Simulation summary

Crystal  Symmetry  Functional  Mixing energy relative to Rh and Cu in the Fm3̄m structure [meV/atom]
CuRh  P4/mmm  PBEsol  168.3